Simulation summary

| Crystal | Symmetry | measured | Functional | Remark | Highest-frequency Γ mode without LO–TO splitting [1/cm] |
|---|---|---|---|---|---|
| zinc-blende CdSe | F-43m | zone-centre TO phonon = 169 cm⁻¹ (zincblende, 300 K) | DFT-LDA | without LO-TO splitting | 177 |
| Ni₂ZrAs₂ | P3̄m1, no. 164 | - | DFT (PBEsol) | without LO-TO splitting | 290 |